Calculated properties

Calculations on Sc2IrGa5 [#139] with r2SCAN meta-GGA yield a spectral width of the indefinite-permittivity range of 0.00 eV and a ⟨ε2^inter⟩ (800–2500 nm) of 38. With r2SCAN meta-GGA, we obtain for Mg2FeRuAs2 [#12] a ΔEf of -0.37 eV atom⁻¹.